{"formula": "monoclinic CsCu3S2", "sg": "C2/m", "xc": "DFT-HSE06", "calculated E_g^dir [eV]": 1.730}
{"formula": "hexagonal Hf4AuGeC2", "sg": "P-6m2", "xc": "optB86b-vdW", "remark": "doubtful: the average over energy may be far from the value at the Fermi level itself, and can even change the other way", "electronic density of states near the Fermi level (within about 0.2 eV) [states/eV per atom]": 0.458}
{"formula": "orthorhombic BaCu3O4", "sg": "Cmmm", "xc": "DFT-PBEsol", "electronic density of states near the Fermi level (within about 0.4 eV) [states/eV per atom]": 0.328, "spin polarization near E_F [%]": 4.50, "largest atomic spin magnetic moment [μB]": 0.207}
{"formula": "trigonal PtZr2S3Se3", "sg": "P3m1", "xc": "DFT-HSE06", "remark": "doubtful: it includes the strain energy of another functional's geometry", "ΔH_f [eV/atom]": -1.2}
{"formula": "half-Heusler lithium zinc arsenide", "sg": "F-43m", "case": "uniaxially strained by -1% along [110]", "xc": "SCAN+rVV10", "V/N [Å³ per atom]": 17}
{"formula": "rhombohedral Sr2AsCl", "sg": "R-3m", "xc": "WC", "calculated E_g^dir [eV]": 1.234}
{"formula": "Zn4STe3", "sg": "Amm2", "xc": "DFT-HSE06", "calculated E_g^dir [eV]": 1.416}
{"formula": "Ti3PbB", "sg": "Pm-3m", "case": "on the lattice of Ti3GaB", "xc": "LAK", "calculated E_g [eV]": 0.0}
{"formula": "tetragonal La2CdAl7", "sg": "P4mm", "xc": "DFT-HSE06", "calculated E_g [eV]": 0.0}
{"formula": "hexagonal Sr3Si5", "sg": "P-62m", "xc": "DFT-HSE06", "stiffness matrix element C33 [GPa]": 86.60, "stiffness matrix element C44 [GPa]": 34.09, "VRH Poisson's ratio": 0.196, "polycrystalline longitudinal sound velocity [km s⁻¹]": 5.427, "isotropic aggregate V_S [km s⁻¹]": 3.338, "Debye temperature Θ_D from the average sound velocity [K]": 373.4}
{"formula": "In3B2P4Sb", "sg": "R3m", "xc": "PET-OMat-S (machine-learned potential)", "stiffness matrix element C11 [GPa]": 69.08, "stiffness matrix element C12 [GPa]": 31.78, "stiffness matrix element C13 [GPa]": 43.56, "stiffness matrix element C33 [GPa]": 125.6, "stiffness matrix element C44 [GPa]": -3.33}
{"formula": "LN-type zinc tin trioxide", "case": "+1% (11-20) biaxial strain", "xc": "DFT-PBEsol", "minimum optical phonon frequency ω_min at the Γ point (imaginary modes negative) [1/cm]": 104.5}
{"formula": "orthorhombic Mg2HfTiAg8", "sg": "Immm", "xc": "DFT-HSE06", "ΔH_f [eV/atom]": -0.1}
{"formula": "orthorhombic ZrTiRu2N4", "sg": "Pmmm", "xc": "SevenNet-l3i5 (machine-learned potential)", "minimum optical phonon frequency ω_min at the Γ point (imaginary modes negative) [1/cm]": -266.7}
{"formula": "cubic MgMo2S4", "sg": "Fd-3m", "xc": "DFT-PBEsol", "ΔH_f [eV/atom]": -0.6}
{"formula": "tetragonal VAu4", "sg": "I4/mmm", "case": "-1.5% (001) biaxial strain", "xc": "DFT-r2SCAN", "strain perpendicular to the (001) plane [%]": 2.490}